Calculated properties

crystal & space group & system & functional & dopant E$_{form}$ (mid-gap Fermi level) [eV] \\
\hline
HfBi$_4$PbSr$_{10}$O$_{24}$ & P$\bar{1}$ & $\mathrm{Na_{Sr}}$ center & the study of a defect (r²SCAN, against HSE06's band edges) & 1.06 \\
GeS$_2$ (germanium(IV) sulfide) & Fdd2 & $\mathrm{Ga_{Ge}}$ center & the study of a defect (r²SCAN, against HSE06's band edges, with one trapped carrier's self-interaction removed) & 0.32 \\
λ-tantalum(V) oxide & - & $\mathrm{Zr_{Ta}}$ center & the study of a defect (r²SCAN, against HSE06's band edges, with one trapped carrier's self-interaction removed) & 0.35 \\
K2NiF4-type distrontium stannate & I4/mmm & $\mathrm{Na_{Sr}}$ center & the study of a defect (r²SCAN, against HSE06's band edges, with one trapped carrier's self-interaction removed) & 0.42 \\
BaSnSi5N8 & Pmn21 & B on Si's site & the study of a defect (r²SCAN, against HSE06's band edges, with one trapped carrier's self-interaction removed) & 1.04 \\
Rb2Zn2O3 & P21/c & Li on Zn's site & the study of a defect (r²SCAN, against HSE06's band edges, with one trapped carrier's self-interaction removed) & 0.12 \\
Mg2BeTe3 & Cmc21 & Li on Mg's site & the study of a defect (r²SCAN+rVV10, against HSE06's band edges, with one trapped carrier's self-interaction removed) & -0.27 \\
NbBeCsSe$_4$ & I$\bar{4}$ & $\mathrm{Li_{Be}}$ center & the study of a defect (r²SCAN, against HSE06's band edges) & 0.40 \\